crystal & space group & functional & result \\
\hline
NaCuPuTe3 & Cmcm & r2SCAN+rVV10 & average Bader volume of Na 10.7 Å^3; average Bader volume of Cu 16.0 Å^3; average Bader volume of Pu 21.4 Å^3; average Bader volume of Te 41.9 Å^3 \\
SrCo2B2 & I4/mmm & r2SCAN & average Bader volume of Sr 18.0 Å^3; average Bader volume of Co 12.3 Å^3; average Bader volume of B 12.8 Å^3 \\